HSEsol gives Ti4CoNi3 (space group Amm2) a computed Eg of 0.0 eV.